First-principles data

SiCH2 (No. 156) | r²SCAN | compression modulus 44 GPa